DFT results

crystal & symmetry & theory & result \\
\hline
CuAlSiSe$_{4}$ & I-4 & DFT-r2SCAN & avg. Bader charge (Cu) 0.43 e; avg. Bader charge (Al) 2.20 e; avg. Bader charge (Si) 2.17 e; avg. Bader charge (Se) -1.20 e \\
Ba$_{2}$Sc$_{2}$Mg$_{15}$ & R-3m & DFT-r2SCAN & avg. Bader charge (Ba) 1.06 e; avg. Bader charge (Sc) 0.70 e \\
NH4InI3 & Pmm2 & r²SCAN+rVV10 & avg. Bader charge (N) -1.13 e; avg. Bader charge (H) 0.49 e; avg. Bader charge (In) 0.91 e; avg. Bader charge (I) -0.58 e \\
V$_{2}$SiO$_{4}$ & Pnma & r²SCAN+U & avg. Bader charge (V) 1.53 e; avg. Bader charge (Si) 3.29 e; avg. Bader charge (O) -1.59 e \\
ZrTa & P4/nmm & DFT-r2SCAN & avg. Bader charge (Zr) 0.53 e; avg. Bader charge (Ta) -0.53 e \\
AgAuF$_{7}$ & Pnma & DFT-r2SCAN & avg. Bader charge (Ag) 1.37 e; avg. Bader charge (Au) 2.20 e; avg. Bader charge (F) -0.51 e \\
ScHf$_{3}$Fe$_{8}$ & R3m & DFT-r2SCAN & avg. Bader charge (Sc) 1.45 e; avg. Bader charge (Hf) 1.28 e; avg. Bader charge (Fe) -0.66 e \\
Sr$_{2}$InZrS$_{5}$ & Cmc2$_{1}$ & DFT-r2SCAN & avg. Bader charge (Sr) 1.54 e; avg. Bader charge (In) 1.32 e; avg. Bader charge (Zr) 1.94 e; avg. Bader charge (S) -1.27 e \\
Ta$_{2}$WCr & P4/mmm & DFT-r2SCAN & avg. Bader charge (Ta) 0.51 e; avg. Bader charge (W) -0.80 e; avg. Bader charge (Cr) -0.23 e \\
LaMoN$_{3}$ & P4mm & DFT-r2SCAN & avg. Bader charge (La) 2.00 e; avg. Bader charge (Mo) 2.30 e; avg. Bader charge (N) -1.43 e \\
NbTe$_{2}$ & P6$_{3}$/mmc & r²SCAN+rVV10 & avg. Bader charge (Nb) 1.21 e; avg. Bader charge (Te) -0.61 e \\
Cs$_{3}$LaNp$_{2}$Te$_{6}$ & C2/m & r²SCAN+rVV10 & avg. Bader charge (Cs) 0.76 e; avg. Bader charge (La) 1.76 e; avg. Bader charge (Np) 1.69 e; avg. Bader charge (Te) -1.24 e \\
La3ScS6 & P21/m & r²SCAN+rVV10 & avg. Bader charge (La) 1.92 e; avg. Bader charge (Sc) 1.90 e; avg. Bader charge (S) -1.28 e \\
CaCuAu & P-6m2 & DFT-r2SCAN & avg. Bader charge (Ca) 1.43 e; avg. Bader charge (Cu) -0.29 e; avg. Bader charge (Au) -1.14 e \\
CrIrO4 & P2/c & r²SCAN+U & avg. Bader charge (Cr) 1.97 e; avg. Bader charge (Ir) 1.99 e; avg. Bader charge (O) -0.99 e \\
GaAsSeS$_{3}$ & P1 & r²SCAN+rVV10 & avg. Bader charge (Ga) 1.23 e; avg. Bader charge (As) 1.04 e; avg. Bader charge (Se) -0.39 e; avg. Bader charge (S) -0.63 e \\
PdPtSn & P63/mmc & DFT-r2SCAN & avg. Bader charge (Pd) -0.14 e; avg. Bader charge (Pt) -0.86 e; avg. Bader charge (Sn) 1.01 e \\
4H-NbSe$_{2}$ & - & r²SCAN+rVV10 & avg. Bader charge (Nb) 1.56 e; avg. Bader charge (Se) -0.78 e \\
La$_{3}$TiIn$_{12}$ & P4/mmm & DFT-r2SCAN & avg. Bader charge (La) 1.22 e; avg. Bader charge (Ti) 1.01 e; avg. Bader charge (In) -0.39 e \\
MgPuF$_{6}$ & C2/m & r²SCAN+U & avg. Bader charge (Mg) 1.80 e; avg. Bader charge (Pu) 2.81 e; avg. Bader charge (F) -0.77 e \\
Sr2InRuO6 & P21/c & DFT-r2SCAN & avg. Bader charge (Sr) 1.63 e; avg. Bader charge (In) 1.99 e; avg. Bader charge (Ru) 2.14 e; avg. Bader charge (O) -1.23 e \\
ScIrCuIn & F-43m & DFT-r2SCAN & avg. Bader charge (Sc) 1.60 e; avg. Bader charge (Ir) -1.70 e; avg. Bader charge (Cu) -0.30 e; avg. Bader charge (In) 0.40 e \\
Na$_{2}$Cr(CO$_{3}$)(SO$_{4}$) & P2$_{1}$/m & r²SCAN+U & avg. Bader charge (Na) 0.91 e; avg. Bader charge (Cr) 1.50 e; avg. Bader charge (C) 2.35 e; avg. Bader charge (S) 4.07 e; avg. Bader charge (O) -1.39 e \\
RuAl$_{2}$ & Fddd & DFT-r2SCAN & avg. Bader charge (Ru) -3.52 e; avg. Bader charge (Al) 1.76 e \\
Cs2Pt(CN)4Br2 & C2/c & DFT-r2SCAN & avg. Bader charge (Cs) 0.91 e; avg. Bader charge (Pt) 0.92 e; avg. Bader charge (C) 0.87 e; avg. Bader charge (N) -1.39 e; avg. Bader charge (Br) -0.33 e \\
CaHCl2 & C2/m & r²SCAN+rVV10 & avg. Bader charge (Ca) 1.60 e; avg. Bader charge (H) -0.01 e; avg. Bader charge (Cl) -0.80 e \\
Y$_{6}$MgS$_{8}$ & Fm-3m & DFT-r2SCAN & avg. Bader charge (Y) 1.84 e; avg. Bader charge (Mg) 1.71 e; avg. Bader charge (S) -1.59 e \\
Rh2Ge & Pnma & DFT-r2SCAN & avg. Bader charge (Rh) -0.26 e; avg. Bader charge (Ge) 0.52 e \\
HgBeTe2 & I-42d & r²SCAN+rVV10 & avg. Bader charge (Hg) 0.17 e; avg. Bader charge (Be) 1.55 e; avg. Bader charge (Te) -0.86 e \\
RbNa$_{8}$Ga$_{3}$P$_{6}$ & Pnma & DFT-r2SCAN & avg. Bader charge (Rb) 0.75 e; avg. Bader charge (Na) 0.82 e; avg. Bader charge (Ga) 0.52 e; avg. Bader charge (P) -1.48 e \\
FePd2Cu5 & Pbam & DFT-r2SCAN & avg. Bader charge (Fe) 0.66 e; avg. Bader charge (Pd) -0.49 e; avg. Bader charge (Cu) 0.07 e \\
Mg2Ir2Al & Immm & DFT-r2SCAN & avg. Bader charge (Mg) 1.61 e; avg. Bader charge (Ir) -2.58 e; avg. Bader charge (Al) 1.95 e \\